With HSE06 on r²SCAN geometries, we obtain for an O atom (bonded to 2 In, 1 Ga and 1 Zn; 3.63 Å from the defect) at an O vacancy (charge 0; the missing O was bonded to 1 In, 1 Ga and 2 Zn; nearest metals In at 1.5 Å, Ga at 1.8 Å, Zn at 2.2 Å, Zn at 2.7 Å and Ga at 3.5 Å) in amorphous InGaZnO4 generated with a cooling rate of 3 K/ps (remark: such values missed their lab check; a learned potential made the glass; includes a lasting rearrangement of the glass) a ¹⁷O quadrupole coupling C_Q (eQV_zz/h) of 4.07 MHz.